Simulation summary

Task: estimate the r2SCAN result for a Zn atom (bonded to 4 O; 3.42 Å from the defect) at interstitial H (charge -1; as H on metal; nearest metals Ga at 1.5 Å, Zn at 2.8 Å, Zn at 2.9 Å, Ga at 3.1 Å and Ga at 3.2 Å) in amorphous Ga-Zn mixed oxide with a molar Ga-to-Zn ratio of 1:1 (remark: not checked against measurements; a learned potential made the glass; usually not the lowest form at this charge; without the cell's charged background, about 0.2 eV higher per unit of positive charge; with the core hole its sign may differ).
Answer: initial-state Zn 1s core-level shift (CLS) from the mean Zn binding energy in the defect-free film -0.31 eV and initial-state zinc 1s core-electron binding energy minus that of the same atom without the defect -0.09 eV